DFT results

r2SCAN run on triclinic La₂Y₃Mg (P-1) finished: Fermi-level density of states = 1.13 per eV per atom
r2SCAN run on K3Mg2AsO6 (C2/m) finished: cell volume per atom = 12.2 Å^3/atom